First-principles data

[HSE06] Ba₂La₂NiTe₂O₁₂ (R-3), point defect V(La) (q = 0), 38-atom cell: calculated widest gap in the density of states around E_F = 2.894 eV, calculated occupied-unoccupied gap = 0.275 eV, net spin magnetic moment per cell = 7 μB, maximum atom-resolved spin moment = 1.847 μB
[OFR2] Mg₂Rh₄SnGe (P4/mmm), point defect Oᵢ (q = 0), 32-atom cell, from the pure elements (remark: doubtful: it includes the strain energy of another functional's geometry): E_form = -0.44 eV
[r2SCAN] In₄NAs₃ (P2₁), point defect Cd(In) (site 2 of 4), 1 in 16: calculated occupied-unoccupied gap = 0.000 eV
[DD-RSH-CAM] BNbO₄ (F-43m), point defect P(O), 1 in 16: calculated widest gap in the density of states around E_F = 4.156 eV, calculated occupied-unoccupied gap = 4.156 eV, net spin magnetic moment per cell = 1 μB, maximum atom-resolved spin moment = 0.363 μB
[PBEsol] Ti₅In₆ (Immm) (remark: without LO-TO splitting): highest Γ-point phonon frequency = 254 cm⁻¹
[LDA] Ca4Mg3 (R-3), neutral Ca interstitial, 28-atom cell, Ca-rich (remark: doubtful: it includes the strain energy of another functional's geometry): E_form = 0.95 eV
[EAM (force field)] TaAu₂Cu (P4/mmm) (remark: doubtful: it relaxed to a cell whose proportions differ from the given one's by over 8%; without LO-TO splitting): highest Γ-point phonon frequency = 168 cm⁻¹
[LDA] Ag₃Au₅Sn (Imm2) (remark: doubtful: it includes the strain energy of another functional's geometry): ΔH_f = -0.04 eV per atom
[optB86b-vdW] RuPt₂Ni₂Al₅ (P4mm), point defect V(Pt) (q = 0) (next to 8 Al, 1 Ni, 4 Pt and 1 Ru), 40-atom cell: density of states N(E) averaged over approximately E_F ± 0.4 eV = 0.415 states/eV per atom
[HSE06] Pb₂Ti₃O₈ (C2/m): shortest nearest-neighbor distance = 1.926 angstrom
[LDA] RuNi4Al5 (P4/m) (remark: doubtful: it includes the strain energy of another functional's geometry): ΔH_f = -0.70 eV per atom
[HSE06] (0 1 0)-oriented Ta₅Mo surface (Cmmm), 6.9 Å film: density of states N(E) averaged over approximately E_F ± 0.2 eV = 0.947 states/eV per atom
[PBEsol] (0 1 0)-oriented AlBN₂ surface (Pc), 5.6 Å film: E_vac − E_CBM = 2.46 eV
[r2SCAN+SOC] (10-11)-oriented Mg₈ScPt₆ surface (R-3), 12.3 Å film: WF = 3.69 eV
[PBEsol] TaW₂MoP₄ (P3m1), point defect Sb(P) (next to 3 Mo and 3 W), 1 in 16: density of states N(E) averaged over approximately E_F ± 0.4 eV = 0.421 states/eV per atom
[r2SCAN] (11-20)-oriented BaCuSb surface (P6₃/mmc), 9.1 Å film: avg. NN distance r_NN = 2.796 angstrom, slab thickness between the outermost nuclei = 6.949 angstrom, shortest nearest-neighbor distance = 2.493 angstrom
[MS0] rhombohedral β-CuCNS, point defect W(Cu), 1 in 8: net spin magnetic moment per cell = 1 μB, maximum atom-resolved spin moment = 0.329 μB
[r2SCAN] CoNi2Cu2 (P-3m1), Mn substituting for Co, 1 in 7: substitutional energy = -0.41 eV
[PBEsol] V8Ni (I4/mmm), (100) surface, 13.0 Å film: degree of spin polarisation around E_F = 24.65 %, maximum atom-resolved spin moment = 1.256 μB
[r2SCAN+rVV10] Mg3Rh2PdIn3 (P-62m), Co substituting for Rh, 1 in 6: substitutional energy = 1.67 eV
[r2SCAN] Y2Mo2Ge2C (C2/m), (100) surface, 4.6 Å film: avg. NN distance r_NN = 2.246 angstrom, slab thickness between the outermost nuclei = 3.428 angstrom, shortest nearest-neighbor distance = 1.918 angstrom
[HSE06] Ca₂Ni₃P₄ (P-4m2), point defect V(Ca) (q = 0), 36-atom cell: density of states N(E) averaged over approximately E_F ± 0.4 eV = 0.383 states/eV per atom
[PBEsol+D3] (1 0 0)-oriented SnTe₃ surface (P4/nmm), 6.6 Å film: WF = 4.31 eV
[PBEsol] Mg₄CdZn₃O₈ (P1), point defect V(O) (q = 0) (site 4 of 8), 32-atom cell, from the pure elements: E_form = 3.20 eV